{"formula": "Cu2Fe3Ni3", "sg": "Cmmm", "xc": "WC", "remark": "doubtful: it includes the strain energy of another functional's geometry", "energy of mixing from Ni3Cu5 and Ni3Fe5 in the Cmmm structure [meV/atom]": 28.67}
{"formula": "Ni3Fe2Cu3", "sg": "Cmmm", "xc": "WC", "remark": "doubtful: it includes the strain energy of another functional's geometry", "energy of mixing from Ni3Cu5 and Ni3Fe5 in the Cmmm structure [meV/atom]": 50.17}